First-principles data

CrTaTe4, ultrathin sheet; HSEsol; calculated band gap: 0.00 eV
monoclinic Mg$_5$Zn$_2$O$_7$ (C2/m), ε = +4.5% along [010], all other strain components zero; HSE06@PBE; calculated band gap: 4.66 eV
CaCl2-type CaBr2 (Pnnm); HSE06; calculated band gap: 5.82 eV
monoclinic In$_5$Ga$_3$P$_8$ (C2); HSE06@PBE; calculated band gap: 0.58 eV